Formula & System & Functional & Remark & Result \\
\hline
gas-phase reaction of PtCl2(CO)2 with HI giving the oxidative-addition product PtHCl2I(CO)2 & - & transition-state theory with Eckart tunneling on r2SCAN-D4//ωB97X-D3(BJ) & the same calculation in ωB97M-V missed its lab check on rates; may be far slower at low pressure & common logarithm of the high-pressure limiting rate coefficient in cm³ molecule⁻¹ s⁻¹ at 100 °C -29.8; common logarithm of the high-pressure limiting rate coefficient in cm³ molecule⁻¹ s⁻¹ at 200 °C -26.3; common logarithm of the high-pressure limiting rate coefficient in cm³ molecule⁻¹ s⁻¹ at 300 °C -24.0; common logarithm of the high-pressure limiting rate coefficient in cm³ molecule⁻¹ s⁻¹ at 400 °C -22.3 \\
bare W(110) & reaction AlMe2(OiPr) → AlMe(OiPr)* + Me* (AlMe2(OiPr) = isopropoxodimethylaluminium) at a full inhibitor layer of (dimethylamino)trimethylsilane (bound by SiMe3(NMe2) → SiC5H14N* + ½ H2; 2.0 per nm²), 1.48 nm² cell & r2SCAN+rVV10 & not checked against measurements & energy of the adsorbed products relative to the separated reactants -1.48 eV \\
β-Si3N4(0001) with 6.0 × 10¹⁴ cm⁻² OH and 6.0 × 10¹⁴ cm⁻² NH & reaction N-H* + Hf(NO3)4 → N-Hf(NO3)3* + HNO3, 1.50 nm² surface unit cell & ωB97M-V//r2SCAN+rVV10 & r2SCAN+rVV10 missed its lab check on barriers; other bonds change too; the slab has a lower form & E_TS relative to the separated reactants 0.66 eV \\
gas-phase reaction between MoOF4 and SiH4 yielding the addition product Mo(SiH3)(OH)F4 & - & transition-state theory with Eckart tunneling on PW6B95-D3(BJ)//ωB97X-D3(BJ) & not checked against measurements; may be far slower at low pressure & common logarithm of the high-pressure limiting rate coefficient in cm³ molecule⁻¹ s⁻¹ at 100 °C -43.4; common logarithm of the high-pressure limiting rate coefficient in cm³ molecule⁻¹ s⁻¹ at 200 °C -37.0; common logarithm of the high-pressure limiting rate coefficient in cm³ molecule⁻¹ s⁻¹ at 300 °C -32.8; common logarithm of the high-pressure limiting rate coefficient in cm³ molecule⁻¹ s⁻¹ at 400 °C -29.7 \\
Si+Ce co-substituted HfO2 with the tetragonal P42/nmc structure (cation-site fractions: 6.25% Si, 6.25% Ce) & fully relaxed, single Hf28Si2Ce2O64 SQS & r2SCAN+rVV10 & the tetragonal cell is distorted, and is tetragonal only on average; the cell is held, and may deform if free & mean Born effective charge on Si atoms 3.88 e; mean Born effective charge on Hf atoms 5.26 e; mean Born effective charge on Ce atoms 5.41 e; mean Born effective charge on O atoms -2.59 e \\
amorphous Ga2O3 (a-Ga2O3) & O atom (bonded to 3 Ga; 3.01 Å from the defect) (the higher in coupling of 2 such) at an O vacancy holding two H (charge 0; as two H on metals; the missing O was bonded to 3 Ga; nearest metals Ga at 1.8 Å, Ga at 1.8 Å, Ga at 2.5 Å, Ga at 3.1 Å and Ga at 3.5 Å) & DFT (r2SCAN) & such values missed their lab check; a learned potential made the glass & ¹⁷O QCC (C_Q) 6.22 MHz; EFG asymmetry parameter η 0.56 \\
Ti-N bond breaking by aqueous HF etchant on surface-oxidized Ti nitride (surface cluster model Ti(OH)3-NH2) & 3 additional explicit waters, etchant concentration 1 mol/L, via initial coordination of the entering group to the metal & ωB97M-V/SMD//B3LYP-D4 & this method missed its lab check; includes the metal's uptake of water; the metal may hold too few waters & relative Gibbs energy of the pre-reactive complex (25 °C, separated reactants as zero) -11.9 kJ mol⁻¹; ΔG_TS1 relative to the sum of the isolated reactants (Ti–F bond making, T = 25 °C) 10.3 kJ mol⁻¹; relative free energy of the pre-cleavage intermediate carrying a new non-aqua ligand on the metal (25 °C, sum of isolated reactants set to zero) -45.2 kJ mol⁻¹; Gibbs free energy of TS2 (Ti–N bond cleavage) relative to the separated reactants at 25 °C -12.1 kJ mol⁻¹; ΔG of the product complex vs. separated reactants (25 °C) -44.8 kJ mol⁻¹ \\
gaseous AsCl2(OtBu) & name: (tert-butoxy)dichloroarsine & ωB97M-V//ωB97X-D3(BJ) & not checked against measurements; the ion is at best metastable & IP_ad 9.54 eV \\